Simulation summary

With ωB97M-V//r²SCAN+rVV10, we obtain for the etch step (*O)SiF3 + Cl2(g) → *OCl + SiClF3(g) (Cl2 breaking the last Si-O back bond; once the site has reacted with 2 HF) on amorphous SiO₂ with 4.1 F/nm² (four-coordinate silicon site, initial bond distances 1.56, 1.57 and 1.57 Å to fluorine and 1.60 Å to oxygen, 1.45 nm² cell) (remark: r2SCAN+rVV10 missed its lab check on barriers; a lower path may exist; one patch of a glass that a learned potential made; one site of one small amorphous model; the surface is metastable, as it has a lower form) an activation barrier (from the adsorbed state) of 3.60 eV, a transition-state energy (relative to the separated reactants) of 3.36 eV, a reverse barrier (from the adsorbed products) of 1.85 eV and an overall barrier (largest rise from any state to a later one, desorption included) of 3.60 eV.